Simulation summary

At the vdW-DF3-opt2 level, Cs₅HBr₄ (Fmmm) shows a calculated largest energy gap near the Fermi level of 2.484 eV and a calculated energy gap between occupied and unoccupied states of 2.484 eV. According to PBEsol, Ti substituting for V (next to 6 Al and 6 V) in V5Al4 (I4/mmm) (1 in 15) has a mean density of states in a window of roughly ±0.4 eV centred on EF of 0.720 states/eV per atom. According to r²SCAN+D3(BJ), a two-dimensional crystal of SnZrBr₆ (tin zirconium bromide) (C2/m) (1 layer) has a formation energy of -1.42 eV atom⁻¹. According to optB88-vdW, a (001)-oriented surface of calcium peroxide (Immm) (13.7 Å film) has a calculated smallest direct gap of 1.926 eV. At the HSE06 level, the (110) surface of Sr2GeN2 (Cmce) (4.8 Å film) shows a calculated smallest direct gap of 1.735 eV. According to HSE06, a (100)-oriented surface of intermetallic TaPd₂ (Immm) (7.1 Å film) has a workfunction of 4.45 eV. According to HLE17, a two-dimensional crystal of copper(II) sulfate (P2₁/m) (3 layers) (remark: not the ground state) has an E_vac − E_CBM of 9.00 eV. At the PBEsol level, ordered AgSn₁.₅Si₀.₅As₃ (P1) shows a formation energy of 0.02 eV atom⁻¹. According to HSE06, the (110) surface of TiAgZnIn (P4mm) (6.3 Å film) has a mean density of states in a window of roughly ±0.2 eV centred on EF of 0.615 states/eV per atom. According to r2SCAN, B substituting for N (site 7 of 7) in HfZr2Ti4N7 (R3m) (14.3% B) has a lattice parameter a of 3.135 Å, a c-axis length of 53.50 Å, a ⟨d⟩ from the doped site to its 6 NNs of 2.257 Å and a relative change in volume per atom of 2.754 %. At the LDA level, the (110) surface of MoAl (Fd-3m) (6.5 Å film) shows a workfunction of 4.86 eV. At the optB86b-vdW level, ordered Hf₀.₅Zr₀.₅Sb₀.₅As₀.₅ (P6₃mc) shows a mean density of states in a window of roughly ±0.4 eV centred on EF of 0.317 states/eV per atom. At the PBEsol level, a (110)-oriented surface of zircon-type neodymium chromate(V) (5.1 Å film) shows a mean NN distance of 1.788 Å, an extent of the slab's atomic coordinates along the surface normal of 4.457 Å and a minimum atomic pair distance r_min of 1.659 Å. At the HSEsol level, intermetallic RuIr₃ (Pm-3m) shows a mean density of states in a window of roughly ±0.4 eV centred on EF of 0.669 states/eV per atom. According to PBEsol, a (110)-oriented surface of BaIr₈P₄ (barium iridium phosphide) (I4/m) (14.6 Å film) has a calculated energy gap of 0.00 eV. At the PET-OMat-S (machine-learned potential) level, neutral W(Si) (site 1 of 5) in ordered W₀.₇₅Mo₀.₂₅Ge₀.₂₅Si₁.₇₅ (Imm2) (36-atom cell, from the pure elements) shows an E_form of 2.81 eV. At the HSE06 level, a (010)-oriented surface of CsGaCl₃ (cesium gallium chloride) (P-1) (6.6 Å film) shows an E_vac − E_CBM of 1.41 eV. According to r2SCAN, a (001)-oriented surface of La₃GeS₂ (Immm) (6.3 Å film) has a mean NN distance of 2.959 Å, an extent of the slab's atomic coordinates along the surface normal of 4.112 Å and a minimum atomic pair distance r_min of 2.945 Å. At the r2SCAN level, a (010)-oriented surface of PbSnS₂ (lead tin sulfide) (C2/m) (4.1 Å film) shows a specific surface energy of 0.13 J/m^2. According to MS-PBEl, the (110) surface of Ti8AlSb2 (C2/m) (11.8 Å film) has a mean density of states in a window of roughly ±0.2 eV centred on EF of 1.137 states/eV per atom. According to Stillinger-Weber (force field), Hg6ZnCdTe8 (P1) has a bulk modulus K of 44 GPa. According to HSE12, a (100)-oriented surface of intermetallic Y₂Au₂Bi (P4/mbm) (11.8 Å film) (remark: doubtful: it includes the strain energy of another functional's geometry) has a specific surface energy of 1.10 J/m^2. According to PET-OMAD-S (machine-learned potential), NaSr₃PbB₃N₆ (R-3m) has a mean atomic volume of 15.0 Å3/atom. According to BEEF-vdW, F(O) in Sr₂TiOsO₆ (strontium titanium osmium oxide) (Fm-3m) (1 in 18) has a mean density of states in a window of roughly ±0.4 eV centred on EF of 0.450 states/eV per atom. According to r2SCAN, a (11-20)-oriented surface of lanthanum fluoride selenide (P6₃/mmc) (8.4 Å film) has an E_vac − E_VBM of 5.21 eV. At the HSE06 level, ZrWN₂ (zirconium tungsten nitride) (P-6) shows a calculated energy gap of 0.00 eV. According to SCAN, the (001) surface of β-OsP4 (P-1) (18.7 Å film) has an E_vac − E_CBM of 4.70 eV. At the r²SCAN+SOC level, the (100) surface of Hf3Al2 (P42/mnm) (15.0 Å film) (remark: doubtful: it includes the strain energy of another functional's geometry) shows a specific surface energy of 2.15 J/m^2. At the HSE06 level, a (11-20)-oriented surface of CdAlSbS (R3m) (4.3 Å film) shows a specific surface energy of 0.37 J/m^2. At the MACE-MPA-0 (machine-learned potential) level, a neutral Te vacancy (site 1 of 3) in Hg4ZnSe2Te3 (Imm2) (30-atom cell, from the pure elements) shows an E_form of 1.75 eV. At the r2SCAN level, Ca(Na) in NaC₂O₂ (P2₁/c) (1 in 8) shows a lattice parameter a of 3.498 Å, a lattice parameter b of 6.753 Å, a c-axis length of 10.16 Å, a ⟨d⟩ from the doped site to its 5 NNs of 2.343 Å and a relative change in volume per atom of -0.891 %. At the HSE06 level, intermetallic ZrRuAl (P31m) shows a mean density of states in a window of roughly ±0.4 eV centred on EF of 0.552 states/eV per atom.